First-principles data

| Compound | Symmetry | Case | Theory | Remark | Result |
|---|---|---|---|---|---|
| W₂C | P-31m, #162 | In impurity, element-rich limits at μi = μi(pure element) or where a vacancy formation energy reaches zero, other compounds neglected | optB86b-vdW on r2SCAN geometries | not checked against measurements | equilibrium activation energy of diffusion as an interstitial, from its most stable site (W-rich) 5.80 eV; equilibrium activation energy of diffusion as an interstitial, from its most stable site (C-rich) 5.88 eV |
| TiC | Fm-3m, #225 | Pd impurity, element-rich limits at μi = μi(pure element) or where a vacancy formation energy reaches zero, other compounds neglected | PBEsol on r2SCAN geometries | not checked against measurements | equilibrium activation energy of diffusion as an interstitial, from its most stable site (Ti-rich) 5.76 eV; equilibrium activation energy of diffusion as an interstitial, from its most stable site (C-rich) 6.43 eV |